Task: estimate the r2SCAN result for a randomly substituted solid solution of Co0.5Ru0.5Si (P2_13, no. 198).
Answer: ΔH_mix 24.5 meV/atom, regular solution parameter Ω 0.196 eV per shared site, total spin moment per atom 0.22 Bohr magnetons per atom and deviation from Vegard's law, (V − V_Vegard)/V_Vegard 2.2 %

Q: What does r2SCAN+U give for a randomly substituted solid solution of Co0.75Ni0.25TiO3 (R-3, no. 148)?
A: The ΔH_mix is 0.8 meV/atom, the regular solution parameter Ω is 0.022 eV per shared site and the total spin moment per atom is 0.00 Bohr magnetons per atom.

Q: What does r2SCAN give for a randomly substituted solid solution of Ir0.5Sn0.5O2 (P4_2/mnm, no. 136)?
A: The ΔH_mix is 55.7 meV/atom, the regular solution parameter Ω is 0.668 eV per shared site, the total spin moment per atom is 0.05 Bohr magnetons per atom and the deviation from Vegard's law, (V − V_Vegard)/V_Vegard is 0.5 %.

Q: What does r2SCAN+rVV10 give for a randomly substituted solid solution of V0.125Ge0.875S (Pnma, no. 62) (remark: The cell didn't keep the structure that is given, since its layers have bonded to each other (one V-S contact between them has closed from 3.18 to 2.51 Å), so its values are those of a distorted form)?
A: The ΔH_mix is 57.5 meV/atom, the regular solution parameter Ω is 1.051 eV per shared site, the total spin moment per atom is 0.00 Bohr magnetons per atom, the mass density is 4.21 g cm⁻³ and the deviation from Vegard's law, (V − V_Vegard)/V_Vegard is -1.2 %.

Q: What does r2SCAN give for a randomly substituted solid solution of CuFe0.25Ga0.75S2 (I-42d, no. 122)?
A: The ΔH_mix is 5.3 meV/atom, the regular solution parameter Ω is 0.114 eV per shared site, the total spin moment per atom is 0.00 Bohr magnetons per atom and the deviation from Vegard's law, (V − V_Vegard)/V_Vegard is 0.3 %.